Q: What does PBEsol ΔSCF on r2SCAN geometries give for Al on Zn's site next to Na on Zn's site in zinc-blende ZnS [F-43m] (charge 0, atom: Na with 4 S at 2.54 to 2.58 Å, part of the defect) (remark: such values missed their lab check, which had only other elements)?
A: The Na 1s core-level shift with respect to Na_Zn in the -1 charge state is 0.45 eV.

Q: What does HSE06 ΔSCF on r2SCAN geometries give for Na on Cd's site next to a vacancy of Te in zinc-blende CdTe [F-43m] (charge -1, atom: Na with 3 Te at 3.04 to 3.07 Å and 2 Cd at 3.53 Å, part of the defect) (remark: such values missed their lab check, which had only other elements)?
A: The Na 1s core-level shift with respect to Na_Cd in the -1 charge state is 0.94 eV.